Computed values

CrP2RbS4Se3 [C2, No. 5] / r²SCAN+rVV10 / bulk modulus: 23 GPa
NiS (nickel(II) sulfide) [P4_2/mnm, No. 136] / r²SCAN / quadrupole coupling size (S): 1.63 MHz / highest NQR line (S): 0.830 MHz